First-principles data

According to r2SCAN+rVV10, monoclinic KPb2SbCl8 (space group P2/m, #10) has a hole eff. mass (9° from [101]) of 0.56 m0, a hole eff. mass (10° from [10−1]) of 1.1 m0 and a hole mass along the b-axis of 1.3 m0.
According to r2SCAN+rVV10, orthorhombic VSbSe3 (space group Pnma, #62) has a hole eff. mass (c direction) of 0.80 m0, a hole mass along the b-axis of 0.86 m0 and a hole effective mass along the a axis of 2.1 m0.
At the r2SCAN level, monoclinic RbCO2F (space group P2_1/m, #11) shows a hole mass along the b-axis of 4.7 m0 and a hole mass 2° off the a-axis of 12 m0.
According to r2SCAN, triclinic TlPuHF6 (space group P1, #1) has a hole eff. mass (9° from [011]) of 1.9 m0 and a hole mass 4° off the a-axis of 5.9 m0.